YGe2Br4F3 (P-6m2, no. 187) / r2SCAN+rVV10 / volume: 27 A^3/atom
AuCo2NaO4 (P-6m2, no. 187), temperature: 300 / Boltzmann equation in PET-OMat, on a structure that the potential relaxed and DFT didn't / isotropic average of the lattice thermal conductivity κl at room temperature from MLP-based BTE calculations: 29.34 W/(m K) / phonon thermal conductivity in the direction of highest conductivity at room temperature from Boltzmann transport calculations with an ML potential: 41.33 W/(m K) / lattice thermal conductivity along the least conductive direction at room temperature (BTE, machine-learned potential): 5.36 W/(m K) / κph anisotropy ratio (max/min, 300 K, MLFF + BTE): 7.71 / average lattice thermal conductivity without isotope scattering at room temperature from the Boltzmann transport equation with a machine-learned interatomic potential: 29.36 W/(m K) / mean relative phonon linewidth at room temperature (BTE, machine-learning potential): 0.7 %
Rh2Ba6As (P-31m, no. 162) / DFT-r2SCAN / mass density: 4.22 g/cc / cohesive energy Ec: 3.37 eV/atom / DOS(EF): 0.522 per eV per atom
LaAgAl3 (I4mm) / DFT-r2SCAN / room-temperature resistivity: 18 μΩ·cm